Calculated properties

Calculations on a film with its surfaces parallel to the (110) planes of Al1 Si1 Y1 (about 7 Å thick (on the ordered crystal's own axes)) with PBEsol yield an electron work function of 3.96 eV.
Calculations on a 2D sheet of Bi1 Ge1 Sc1 Te4 [R3m, no. 160] (2 layers) with rev-vdW-DF2 (remark: doubtful) yield an electron work function of 5.96 eV.
Measurements on Mo2C (phase not stated) find a work function of 4.74 eV. With r2SCAN+SOC, we obtain for the (10-10) face of dimolybdenum carbide [P-31m, no. 162] (4.5 Å film) an electron work function of 4.24 eV.
With MS-PBEl, we obtain for the (110) face of B2 neptunium arsenide (12.1 Å film) an electron work function of 3.63 eV.
Calculations on a film with its surfaces parallel to the (001) planes of Au4 Cu2 Zn3 (about 12 Å thick (on the ordered crystal's own axes)) with PBEsol yield an electron work function of 4.69 eV.
Calculations on a (100) film of Mn4GaAl (about 8 Å thick ({110} on the underlying tetragonal axes), with Si for the outermost Al) with PBEsol (remark: doubtful) yield an electron work function of 4.77 eV.
Calculations on the (0001) surface of CrAl3 [P63/mmc] (9.1 Å film) with WC yield an electron work function of 4.24 eV.
Calculations on the (111) face of Cu1 Sn2 [Fm-3m, no. 225] (7.4 Å film) with HSEsol (remark: doubtful) yield an electron work function of 4.23 eV.
Calculations on the (11-20) face of Ga1 O2 V1 [R-3m, no. 166] (5.5 Å film) with r2SCAN+rVV10 yield an electron work function of 4.23 eV.
With rev-vdW-DF2, we obtain for the (110) face of Au1 Cu1 [Pm-3m, no. 221] (8.6 Å film) an electron work function of 5.29 eV.
With HSE06, we obtain for the (110) face of Au1 Ga1 Zn4 [P4/mmm, no. 123] (9.7 Å film) an electron work function of 4.29 eV.
With r2SCAN, we obtain for the (110) surface of Ru3Pt5 [P4/mmm] (3.8 Å film) an electron work function of 5.56 eV.
Calculations on the (110) face of Bi2 Ga1 In1 [C2/m, no. 12] (8.5 Å film) with r2SCAN yield an electron work function of 4.09 eV.
With r2SCAN, we obtain for a film with its surfaces parallel to the (101) planes of Bi1 F2 Sr2 (about 8 Å thick (on the ordered crystal's own axes), with N for the outermost F) an electron work function of 3.76 eV.
Calculations on the (101) face of Ge1 Mn1 Y1 [P4/nmm, no. 129] (10.3 Å film) with HSE06 (remark: doubtful) yield an electron work function of 4.19 eV.
With PBEsol, we obtain for the (100) surface of HfGeTe [P4/nmm] (5.8 Å film) an electron work function of 4.41 eV.
Calculations on the (110) face of Ag1 Pd5 Sc4 [P4/mmm, no. 123] (7.0 Å film) with r2SCAN yield an electron work function of 3.91 eV.
Calculations on the (010) surface of Sr2Ga2Ge [C2/m] (8.4 Å film) with PBEsol yield an electron work function of 3.38 eV.
Calculations on the (100) face of Nb5 Ta4 [I4/mmm, no. 139] (19.7 Å film) with HSE06 yield an electron work function of 3.53 eV.
With r2SCAN+SOC, we obtain for the (100) face of Ag5 Al3 [C2/m, no. 12] (9.2 Å film) an electron work function of 4.27 eV.
Calculations on the (001) surface of TaRh2 [I41/amd] (17.9 Å film) with r2SCAN yield an electron work function of 4.79 eV.
With HISS, we obtain for the (10-10) face of Ga2 Ir1 [P-62m, no. 189] (18.4 Å film) an electron work function of 4.93 eV.
With HSE06, we obtain for the (0001) face of Fe2 Mn1 Ni2 [R-3m, no. 166] (4.0 Å film) (remark: doubtful: the cells may be in different spin or electronic states, so their differences needn't come from the stated change) an electron work function of 3.41 eV.
Calculations on a 2D sheet of Te6 Ti1 Zr2 [C2/m, no. 12] (1 layer) with r2SCAN+D3(BJ) yield an electron work function of 4.95 eV.
With N12, we obtain for the (010) surface of La2PtCuGe4 [Amm2] (4.3 Å film) an electron work function of 3.14 eV.
Calculations on a 2D sheet of Hf1 Se8 Ti1 V2 with r2SCAN (remark: doubtful) yield an electron work function of 5.50 eV.
Calculations on the (10-10) surface of Sc3Pt2Ag3 [P-62m] (6.3 Å film) with rev-vdW-DF2 yield an electron work function of 3.80 eV.
Calculations on the (11-20) face of Fe2 Ni1 Pt1 [R-3m, no. 166] (6.5 Å film) with r2SCAN yield an electron work function of 4.41 eV.
With LDA, we obtain for the (110) face of Cl2 I4 Rb2 Tc1 [C2/m, no. 12] (18.3 Å film) an electron work function of 5.17 eV.
Calculations on a (110) film of TiTaWAl (about 12 Å thick) with LDA yield an electron work function of 5.03 eV.
With HSE06, we obtain for the (110) face of lanthanum antimonide [P4/mmm, no. 123] (8.8 Å film) an electron work function of 3.47 eV.
Calculations on the (001) face of Al2 Ge1 La8 [C2/m, no. 12] (6.7 Å film) with HSE06 yield an electron work function of 3.08 eV.